Simulation summary

According to r²SCAN+D3(BJ), SnReS3Se in C2/m has an average distance between Re and its 6 nearest neighbours of 2.433 Å.
At the rVV10 level, monoclinic ReSnS4 in Cm shows an average distance between Re and its 6 nearest neighbours of 2.469 Å.